First-principles data

Sc2SeS2 (Fddd, No. 70)
functional: DFT-HSE06
calculated least direct gap: 1.53 eV

Sn2Te3 (C2/m)
functional: r2SCAN+rVV10
volume: 40 Å³/atom